Rb$_3$Te$_2$Se (P3); PBE0 (remark: doubtful: it includes the strain energy of another functional's geometry); energy of mixing from RbSe and RbTe in the P-62m structure: 6.609 meV/atom